Calculated properties

Ga2O3 (gallia) [R3m] was studied in r2SCAN meta-GGA, where its formation enthalpy equals -2.00 eV per atom. Experiment gives Ga2O3 (C2/m) a formation enthalpy of -1089 kJ/mol (298.15 K).

Within DFT-LDA, full-Heusler FeCo2Ge (+1.2% uniaxial strain along [110]) is found to have a DOS within ~0.2 eV of E_F of 1.408 states/eV per atom, a Fermi-surface average of v_F of 1.912 10⁵ m/s, a spin polarization near E_F of -69.04 %, a maximum spin magnetic moment on a single atom of 2.542 Bohr magnetons, an E(ε) − E(0) of 0.023 meV per atom and a uniaxial stress (tension positive) of 0.855 GPa.

CaCdBi2S4Br2 [C2/m] was studied in r2SCAN meta-GGA, where its average bond length from Ca to its 6 closest atoms equals 2.856 Å and its average bond length from Cd to its 6 closest atoms equals 2.743 Å.

Na2AsPS4 [P1] (+2% uniaxial strain along [001]) was studied in r2SCAN meta-GGA, where its volume equals 23.6 Å^3/atom.

Mg5ZnO6 [P-3m1] (+0.75% biaxial strain in the (0001) plane) was studied in DFT-LDA, where its computed bandgap equals 3.53 eV.

ordered In0.5Al0.25Ga0.25Se [Cm] was studied in r2SCAN meta-GGA, where its harmonic average of the effective mass of holes over crystal directions equals 0.418 m_0 and its energy relative to the composition-weighted average of InAlSe2 and InGaSe2 in their Cm forms equals 1.435 meV per atom.

Within HSE06 hybrid DFT, Ba5Ta4O15 [P-3m1] (+2% biaxial strain in the (0001) plane) is found to have a computed direct gap E_g,dir of 4.426 eV.

Within MACE-MPA-0 (machine-learned potential), ordered Cd0.4Zn0.6S0.2Se0.8 [R3m] is found to have a lowest zone-centre optic mode frequency (negative when imaginary) of 27.54 1/cm.

Within DFT (PBEsol), In4AsP3 [Pm-3m] (-1% uniaxial strain along [110]) is found to have a lowest zone-centre optic mode frequency (negative when imaginary) of 37.05 1/cm.

In7P2As2Sb3 [R3m] (+2.4% uniaxial strain along [0001]) was studied in HSE06 hybrid DFT, where its E(ε) − E(0) equals 4.800 meV per atom and its uniaxial stress (tension positive) equals 2.010 GPa.

Pb2CdSnSe4 [R3m] was studied in r2SCAN meta-GGA (remark: doubtful), where its electron effective mass equals 0.16 m_0.

Within r2SCAN meta-GGA, CdSiPBi [I2_12_12_1] (+1.2% uniaxial strain along [010]) (remark: without LO-TO splitting) is found to have a highest optical phonon frequency at Γ of 414 1/cm.

Within DFT-LDA, LiYBr4 [C2/m] (remark: doubtful: it includes the strain energy of another functional's geometry) is found to have a formation enthalpy of -2.06 eV per atom.

Within r2SCAN meta-GGA, ZrHf2C2 [Immm] is found to have a calculated density of 10.30 g/cc, an average nearest-neighbor distance of 2.266 Å, a lattice constant a of 3.324 Å, a b-axis lattice constant of 4.605 Å, a length of lattice vector c of 9.945 Å and a mean distance d_avg of the 4 nearest atoms from the Hf site of 2.273 Å.

Nb2Cr3Mo [R-3m] (-1% biaxial strain in the (0001) plane) was studied in PET-OMat-S (machine-learned potential), where its E(ε) − E(0) equals 2.404 meV per atom and its mean biaxial stress (tension positive) equals -2.585 GPa.

Within rev-vdW-DF2, La2Ag2O5 [C2/m] (at 4 GPa) is found to have a DOS within ~0.2 eV of E_F of 0.278 states/eV per atom.

Au2CuAgIn8 [I4/mmm] was studied in r2SCAN meta-GGA, where its calculated density equals 8.941 g/cc, its average nearest-neighbor distance equals 2.771 Å, its lattice constant a equals 6.494 Å, its length of lattice vector c equals 13.07 Å, its average bond length from Cu to its 8 closest atoms equals 2.747 Å and its average bond length from Ag to its 8 closest atoms equals 2.846 Å.

Within HSE06 hybrid DFT, CO2 [C2] (-1% biaxial strain in the (001) plane) is found to have a computed bandgap of 10.11 eV.

Within DFT-LDA, ScAsO3 [R3m] is found to have a lowest zone-centre optic mode frequency (negative when imaginary) of 163.5 1/cm, an average high-frequency dielectric constant of 4.150, a polarization-averaged long-wavelength refractive index of 2.037 and a birefringence n_∥ − n_⊥ relative to the optic axis of -0.139.

LaZr2N3 [I4/mmm] was studied in DFT (PBEsol), where its lowest zone-centre optic mode frequency (negative when imaginary) equals -200.1 1/cm.

Within r2SCAN meta-GGA, C15 HfNi2 is found to have a conduction-electron mean free path at 300 K of 3.208 nm.

Within PET-OMat-S (machine-learned potential), Li2MgThTe4 [P2/m] is found to have a shear modulus (VRH average) of 16.19 GPa, a modulus of elasticity (Hill average) of 41.26 GPa, a ν_VRH of 0.274, an aggregate compressional wave velocity V_P of 3.043 km/s, a polycrystalline transverse sound velocity of 1.697 km/s and a Θ_D (elastic) of 183.5 K.

FrK3F4 [Cmmm] was studied in HSE06 hybrid DFT, where its computed bandgap equals 6.97 eV.

NaAgSe [P63/mmc] was studied in HLE16 (remark: doubtful), where its average high-frequency dielectric constant equals 5.261 and its polarization-averaged long-wavelength refractive index equals 2.294.